Calculated properties

Au2 Nb3 Ta4 (C2/m, No. 12) by r²SCAN -> ρλ along the worst axis 18.0 ×10⁻¹⁶ Ω m²
B6 Pt12 Sr1 (R-3m, No. 166) by r²SCAN -> absorption cross section per unit volume of a small sphere in water from 400 to 700 nm 17 μm²/μm³, absorption cross section per unit volume of a small sphere in water from 700 to 1350 nm 5.8 μm²/μm³
Mn1 Nb1 Ru1 Zn1 (F-43m, No. 216) by r²SCAN -> enthalpy of formation -0.20 eV/atom
KRhSeS (R3m) by r²SCAN -> avg. Bader charge (K) 0.78 e, avg. Bader charge (Rh) 0.48 e, avg. Bader charge (Se) -0.52 e, avg. Bader charge (S) -0.74 e